We ran LDA on the (110) surface of CuAu2Te4 [C2/m] (7.9 Å film) (remark: doubtful: it includes the strain energy of another functional's geometry) and found that its surface energy is 0.5 J/m².